DFT results

compound  symmetry  theory  remark  alloy formation enthalpy from the P63/mmc parent compounds Nb2Mn3Ge and Nb2Mn3Si [meV per atom]
Nb4Mn6SiGe  P-3m1  HSE06  doubtful  -6.940